{"compound": "BaSnZnSb2", "space_group": "Cc", "method": "HSE12s", "average DOS within approximately ±0.4 eV of the Fermi level [states/eV per atom]": 0.098}
{"compound": "FeCo4Pd3Pt3Cu", "space_group": "Pm", "method": "DFT-HSE06", "remark": "doubtful: the cell isn't fully relaxed", "average DOS within approximately ±0.4 eV of the Fermi level [states/eV per atom]": 0.266, "spin polarisation near the Fermi level [%]": -28.11, "largest local spin magnetic moment μ_spin [μ_B]": 3.675}
{"compound": "ScInCrWO8", "space_group": "P3m1", "method": "vdW-DF-cx", "remark": "doubtful: it includes the strain energy of another functional's geometry", "ΔH_mix relative to ScInW2O8 (P-3m1) and ScInCr2O8 (P-3m1) [meV/atom]": 8.913}
{"compound": "Ag7InSn2", "space_group": "C2/m", "method": "DFT-r2SCAN", "average DOS within approximately ±0.4 eV of the Fermi level [states/eV per atom]": 0.291, "Voigt–Reuss–Hill shear modulus [GPa]": 19.91, "VRH Young's modulus [GPa]": 55.31, "ΔH_mix relative to Ag7Sn3 (C2/m) and Ag7In3 (C2/m) [meV/atom]": 3.526, "Poisson's ratio νH in the Hill approximation": 0.389, "aggregate compressional wave velocity VP [km s⁻¹]": 3.389}